Simulation summary

Task: estimate the DFT (r2SCAN) result for an Ag-on-Rh substitution (Ag_Rh) in tetragonal HfIrRh2 [P4/mmm] (on 1 of 16 sublattice sites).
Answer: lattice constant a 3.923 Å, lattice constant c 3.951 Å, mean distance from the doped site to its 12 nearest neighbours 2.811 Å and change in volume per atom 0.591 %

Q: What does HSE03 give for a neutral S vacancy (site 4 of 4) in ZrW2MoS8 [Cm] (24-atom cell) (remark: doubtful: the average over energy may be far from the value at the Fermi level itself, and can even change the other way)?
A: The density of states within about 0.4 eV of the Fermi level is 0.189 states/eV per atom.

Task: estimate the DFT (PBEsol) result for KCuF3 [Pm-3m].
Answer: density of states within about 0.4 eV of the Fermi level 0.334 states/eV per atom

Q: What does DD-r²SCANH give for rhombohedral AlZn2SbO6 [R3]?
A: The calculated band gap is 4.9 eV.

Task: estimate the PET-OMAD-S (machine-learned potential) result for a neutral missing Y atom (v_Y) in trigonal Y3PdIn5 [P31m] (supercell size: 27 atoms, reference: pure elements).
Answer: defect formation energy 2.8 eV

Q: What does DFT (r2SCAN) give for a Zn-on-Fe substitution (Zn_Fe) in fct FePt (25% Zn doping)?
A: The density of states within about 0.4 eV of the Fermi level is 0.582 states/eV per atom, the spin polarisation near the Fermi level is -58.60 %, the net spin moment of the cell is 11.16 μB and the largest spin moment on one atom is 3.383 μB.

Task: estimate the DFT (PBEsol) result for a (110) film of LaY4Au5 (thickness t ≈ 10 Å).
Answer: work function 3.3 eV

Task: estimate the DFT (r2SCAN) result for a (11-20) film of CaAuAs (around 11 Å in thickness, indices relative to the ordered structure's axes, outermost As exchanged for Bi).
Answer: density of states within about 0.2 eV of the Fermi level 0.274 states/eV per atom

Task: estimate the DFT (r2SCAN) result for YSc2InN4 [Imma].
Answer: lattice constant a 6.551 Å, lattice constant b 6.593 Å, lattice constant c 9.317 Å, density 5.771 g/cm³, mean distance to the nearest neighbour 2.294 Å and shortest distance between two atoms 2.261 Å

Task: estimate the r²SCAN+rVV10 result for trigonal MnPd2O6 [P-31m].
Answer: mean electron mass 0.74 electron masses

Task: estimate the BLYP result for a neutral missing F atom (v_F) in trigonal RbFeGaF6 [P312] (27-site supercell).
Answer: net spin moment of the cell 13 μB and largest spin moment on one atom 3.814 μB

Q: What does DFT (r2SCAN) give for a neutral Sc antisite on the In site (Sc_In) (site 1 of 2) in trigonal ScIn2AlN4 [P3m1] (supercell size: 32 atoms, reference: pure elements)?
A: The defect formation energy is -3.6 eV.

Q: What does HISS give for an As-on-Se substitution (As_Se) in tetragonal RbNa2TaSe4 [I-42m] (on 1 of 16 sublattice sites)?
A: The calculated widest gap near the Fermi level is 1.389 eV, the calculated gap between filled and empty levels is 1.258 eV, the net spin moment of the cell is 1 μB and the largest spin moment on one atom is 0.404 μB.

Q: What does hybrid DFT (HSE06) give for tetragonal Sc2RuZn2 (101) [I4/mmm] (9.4 Å thick)?
A: The work function is 3.3 eV.

Q: What does hybrid DFT (HSE06) give for rhombohedral CoNiCu2 (11-20) [R-3m] (4.9 Å thick) (remark: doubtful: the cells may be in different spin or electronic states, so their differences needn't come from the stated change)?
A: The density of states within about 0.2 eV of the Fermi level is 0.324 states/eV per atom, the spin polarisation near the Fermi level is 11.15 % and the largest spin moment on one atom is 2.073 μB.

Q: What does MS-B86bl give for Zr2InN [P63/mmc]?
A: The density of states within about 0.4 eV of the Fermi level is 0.389 states/eV per atom.